DFT results

PBEsol predicts that HgCaSe$_2$ (space group R$\bar{3}$m) (remark: doubtful) has a static dielectric constant ε$_0$ of 29.9.
PBEsol gives IrCsTe$_2$ (space group R$\bar{3}$m) (uniaxial ε_[0001] = +2.25%, ε$_⊥$ = 0) (remark: doubtful) a static dielectric constant ε$_0$ of 16.6.
r2SCAN predicts that AlBa$_2$O$_3$Cl (space group P4/nmm) has a static dielectric constant ε$_0$ of 15.1.
PBEsol gives tetragonal BaTiN₂ (space group P4/nmm) (remark: doubtful) a static dielectric constant ε$_0$ of 37.9.
r2SCAN predicts that Rb3CdH5 (space group I4/mcm) (+1.6% biaxial strain in the (001) plane) has a static dielectric constant ε$_0$ of 8.8.
r2SCAN gives TiCsO$_6$Cl (space group P312) a static dielectric constant ε$_0$ of 12.4.
PBEsol predicts that InNa$_2$SbI$_6$ (space group R3) (remark: doubtful) has a static dielectric constant ε$_0$ of 18.8.
r²SCAN+D3(BJ)-ATM gives chalcopyrite AlAgSe$_2$ a static dielectric constant ε$_0$ of 8.3.
PBEsol predicts that YNa$_3$P$_2$O$_8$ (space group C2/m) has a static dielectric constant ε$_0$ of 15.4.
PBEsol predicts that AgInCl₄ (space group I-4) (at 6 GPa) has a static dielectric constant ε$_0$ of 7.0.
AM05 predicts that Be$_4$S$_3$O (space group P$\bar{4}$3m) has a static dielectric constant ε$_0$ of 8.5.
PBEsol+D3(BJ) gives AuCsTe (space group Cmcm) a static dielectric constant ε$_0$ of 7.9.